First-principles data

Sc4AsSe3 in I4/mmm / r²SCAN / atomic volume 20.4 Å³ per atom
C3H3BrN2O3 in P21/m, +1% biaxial strain in the (001) plane, other dimensions held / r²SCAN+D3(BJ) (remark: doubtful) / directional harmonic mean hole mass ⟨1/mh*⟩⁻¹ 2.916 m_0
LaLiGa in P6₃/mmc / PET-OMAD-S (machine-learned potential) / incompressibility 42 GPa
Co₇Fe in Imm2 / MACE-MPA-0 (machine-learned potential) / polycrystalline shear modulus in the Voigt-Reuss-Hill approximation 73.32 GPa / E_Hill 193.2 GPa / VRH Poisson's ratio 0.318 / polycrystalline longitudinal sound velocity 5.585 km s⁻¹ / shear sound speed (polycrystalline) 2.886 km s⁻¹ / Debye temperature from elastic constants 431.9 K
ordered Hf₀.₇₅Zr₀.₂₅S₁.₂₅Se₀.₇₅ in P3m1 / r²SCAN / directional harmonic mean hole mass ⟨1/mh*⟩⁻¹ 0.277 m_0
ordered Mg₀.₂₅Hg₀.₇₅S₀.₆₂₅Se₀.₃₇₅ in P3m1, (112̄0)-plane biaxial strain: -1.2% / PBEsol / E_strained − E_unstrained 1.588 meV atom⁻¹ / mean biaxial stress (tension positive) -0.795 GPa
SrPbCu₄O₆ in C2/m, ε = -4.5% along [100], all other strain components zero / SevenNet-0 (machine-learned potential) / E_strained − E_unstrained 23.71 meV atom⁻¹ / longitudinal stress in uniaxial tension (+) or compression (−) -13.19 GPa
Zr₃In₂Ga in P4/mmm / PET-OMat-S (machine-learned potential) / incompressibility 94 GPa
Ca₃PClBr₂ in P4/mmm / SevenNet-0+D3(BJ) (machine-learned potential) / heat of formation -2.03 eV/atom
Co₂Ti₃Al₃ in Pmmm, with the lattice vectors of Co₂Cu₃Al₃ / SOGGA / theoretical band gap Eg 0.00 eV
CuInGaTe₄ in P222 / LDA / atomic volume 29.6 Å³ per atom
ordered LaCo₂In₀.₅Ga₁.₅ in P4̄m2, ε = +1% along [001], all other strain components zero / r²SCAN / theoretical band gap Eg 0.00 eV
Pt₂Cu₄Al in C2/m, with the lattice vectors of Co₂Cu₄Al / r²SCAN / average DOS within approximately ±0.2 eV of the Fermi level 0.309 states/eV per atom
Ba₄Hf₃O₁₀ in I4/mmm / MACE-MPA-0 (machine-learned potential) / polycrystalline shear modulus in the Voigt-Reuss-Hill approximation 74.95 GPa / E_Hill 189.7 GPa / second-order elastic constant C11 257.2 GPa / second-order elastic constant C12 73.01 GPa / second-order elastic constant C13 78.62 GPa / second-order elastic constant C33 239.5 GPa
BeMg2Zn2SeTe4 in Cm / HSE06 / theoretical minimum vertical band gap 2.274 eV
U₃Si₂C₂ in I4/mmm / optB88-vdW / magnetic moment per atom 0.57 μB/atom